{"compound": "BaCa2Mg", "system": "(110)-oriented film, about 12 Å thick (on the ordered crystal's own axes)", "method": "HSE", "computed energy gap [eV]": 0.0}